Simulation summary

crystal  system  method  remark  result
heavily doped Si (Fd-3m) with B substituting for 0.781% of the host atoms (3.9×10²⁰ cm⁻³)  periodic impurity array (q = 0), undoped r2SCAN latt. params., site sym. -43m  r2SCAN  not checked against measurements  average B nearest-neighbor distance 2.093 Å; off-centre displacement of boron 0.00 Å; average nearest-neighbor distance of the replaced atom in the undoped crystal 2.357 Å
4H-SiC (P63mc) with B on 2.78% of the C sites (1.3×10²¹ cm⁻³)  periodic array of neutral dopants, site beside 4 Si (quasi-cubic), at the undoped r2SCAN lattice, site symmetry 3m  r2SCAN  not checked against measurements; another form is close in energy, and other methods may prefer it  average B nearest-neighbor distance 1.933 Å; smallest first-neighbour distance around boron 1.916 Å; maximum nearest-neighbor (NN) distance d_max of B 1.939 Å; off-centre displacement of boron 0.02 Å; spin magnetic moment per dopant atom 0.67 Bohr magnetons; average nearest-neighbor distance of the replaced atom in the undoped crystal 1.887 Å